Calculated properties

With r2SCAN+rVV10, we obtain for Pt1 Sb1 Te4 (space group P2/m) a width of hyperbolic range of 0.00 eV and a mean interband ε2 from 800 to 2500 nm of 40.
With r²SCAN, we obtain for Sn4 Sr1 (space group Cmcm) a colour CIELAB (L*) of 89, a colour CIELAB (a*) of 0.00, a colour CIELAB (b*) of 3 and a colour CIELAB (C*) of 3.
Calculations on Ga1 Rh5 Y5 (space group Cmcm) with r²SCAN yield a volume of 20.8 Å³ per atom.
Calculations on Al4 Ba1 La1 (space group F4̄3m) with r²SCAN yield a unscreened plasma energy of free electrons of 4.26 eV, a lowest plasmon of 11.95 eV, a plasmonic quality −ε1/ε2 at 633 nm of 0.26, a sunlight absorbed by an opaque piece of 36 %, a daylight through a 10 nm film of 21 % and a mean interband ε2 from 800 to 2500 nm of 51.
Calculations on Rb₂Mg(SO₄)₂·6H₂O (space group P2₁/c) with r²SCAN yield a quadrupole coupling size (Mg) of 4.68 MHz, a highest NQR line (Mg) of 1.34 MHz, a field gradient Vzz (S) of -0.68 ×10²¹ V/m², a field gradient's asymmetry (S) of 0.66, a quadrupole coupling size (S) of 1.14 MHz and a highest NQR line (S) of 0.611 MHz.
With r²SCAN, we obtain for Gd5Ru2 (space group C2/c) a states at the Fermi level of 0.74 per eV per atom.
With r²SCAN, we obtain for La2 Mg1 Si2 (space group P4/mbm) a permittivity at 633 nm (ε1) of 10 and a permittivity at 633 nm (ε2) of 24.
With r²SCAN, we obtain for Ir2 Rh1 Y3 (space group P4/mmm) a calculated band gap of 0.00 eV.
With r2SCAN+rVV10, we obtain for ErTmAg2S4 (space group P2/m) a volume of 20.6 Å³ per atom.
With r²SCAN, we obtain for In1 Ir2 Zn1 (space group P4/mmm) a states at Fermi level with spin-orbit coupling of 0.26 per eV per atom.
Calculations on Ir1 V11 (space group Immm) with r²SCAN yield a states at the Fermi level of 1.16 per eV per atom.
Calculations on half-Heusler ZrRhSb with HSE yield a calculated least direct gap of 2.49 eV, a calculated band gap with spin-orbit coupling of 1.49 eV and a calculated least direct gap with spin-orbit coupling of 2.44 eV.